r²SCAN predicts that the (10-1) surface of TiMoC2 in P21/c has a workfunction of 4.01 eV.

HSE06+D3 gives (OF$_2$)(SF$_6$) in P1, No. 1 a volume of 15.1 Å3/atom.

r2SCAN+rVV10 gives Na2CdBr4 in Cmmm a rigidity modulus of 11 GPa and a Young modulus of 28 GPa.

r²SCAN gives YPt in Cmcm a mass density of 10.65 g cm⁻³, a formation energy ΔE$_{cp}$ relative to the most competing phases of 10 meV per atom, an atomization energy per atom of 6.24 eV/atom and a DOS at E$_F$ of 0.68 per eV per atom.

r²SCAN gives a (10$\bar{1}$4)-oriented surface of tantalum nitride (Ta$_3$N) in R$\bar{3}$c, No. 167 a workfunction of 3.59 eV.

r²SCAN predicts that half-Heusler ScPdBi has a net magnetic moment μ of 0.00 μ_B/atom.

r2SCANh gives RbHf$_6$(CN$_2$)$_2$F$_{21}$ in Fmm2, No. 42 (remark: without LO-TO splitting) a maximum zone-center phonon frequency (no LO-TO splitting) of 2314 1/cm.

r2SCANh predicts that BaSrZr2SeS5 in Pmc21 has a computed band gap of 1.88 eV.

PBEsol, with HSE06's band energies predicts that sodium platinum hydride (Na$_2$PtH$_4$) in I4/mmm, No. 139 (carriers: electrons) has a mobility of electrons along the most favourable axis, calculated with full matrix elements of 43 cm²/Vs, a μ$_n$ in the basal plane of a hexagonal, trigonal or tetragonal structure of 32 cm²/Vs, a mobility of electrons along the unique axis c of a uniaxial crystal of 43 cm²/Vs, a weighted electron mobility μ(m*$_{DOS}$/m$_e$)^(3/2) of 14 cm²/Vs, a τ$_m$ (electrons) of 11 fs and a thermopower magnitude at an electron density of 10¹⁸ cm⁻³ from the same model of 400 μV K⁻¹.

r2SCAN+rVV10 gives NH$_4$In$_4$IBr$_4$ in P$\bar{4}$, No. 81 a rigidity modulus of 8 GPa and a Young modulus of 22 GPa.

r²SCAN predicts that SiO$_2$ in C2/c, No. 15 (temperature: 300) has a τ$_{4ph}$⁻¹/τ$_{tot}$⁻¹ for heat-carrying modes (r2SCAN-BTE, T = 300 K) of 16.0 % and a phonon mean free path at 50% cumulative lattice thermal conductivity at 300 K (BTE, r2SCAN) of 88.8 nm.

r²SCAN predicts that the (001) surface of Rb2GaAlSn4 in P21 (remark: may be polar) has a surface energy per unit area of 0.35 J m-2.

r²SCAN predicts that palladium thallium arsenide (Pd$_5$TlAs) in P4/mmm, No. 123 has a ρ(300 K) for 8 nm × 8 nm wire from r2SCAN of 42.5 μΩ-cm.

G₀W₀@r2SCAN predicts that wurtzite MgTe in P6$_3$mc, No. 186 (start: r²SCAN) has a minimum direct G0W0 band gap (r2SCAN starting point) of 4.07 eV and an E$_g$,dir − E$_g$ (G0W0 on r2SCAN) of 0.00 eV. When it is measured, the band gap is 3.49 eV (β, wurtzite, direct).

r²SCAN gives LuYInSbO7 in Imma a mass density of 7.29 g cm⁻³ and an atomization energy per atom of 5.77 eV/atom.

HSE predicts that ZnGaAlSiN$_4$ in I$\bar{4}$, No. 82 has a volume of 10.5 Å3/atom.

r2SCAN+U gives Cu$_3$GeTa$_2$NbO$_{11}$ in C222$_1$, No. 20 a bulk modulus of 202 GPa.

r²SCAN gives a (0001)-oriented surface of cadmium zinc molybdenum nitride (CdZnMo$_2$N$_4$) in P$\bar{3}$m1, No. 164 a surface energy per unit area of 0.75 J m-2.

r²SCAN predicts that spinel MgRh$_2$O$_4$ in Fd$\bar{3}$m, No. 227 (temperature: 300) has a r2SCAN BTE lattice thermal conductivity along c at 300 K of 55.74 W/mK and a κ$_{lat}$/α$_{linear}$ (r2SCAN, 300 K) of 12.28 MW/m.

r2SCAN+rVV10 predicts that K2NaAl3Sn15 in P1 has a volume of 32.1 Å3/atom.

GGA-PBEsol predicts that Hf$_5$ReOs$_4$ intermetallic in R$\bar{3}$m, No. 166 has a bulk modulus of 237 GPa.

HSE gives K$_2$TiTeO$_6$ in Fm$\bar{3}$m, No. 225 a computed direct band gap of 3.04 eV.

r²SCAN predicts that the (110) surface of HgIn2SnP4 in I-42m has a surface energy per unit area of 0.66 J m-2.

r2SCAN+U gives perovskite YTiO3 in Pnma a heat of formation of -3.60 eV/atom.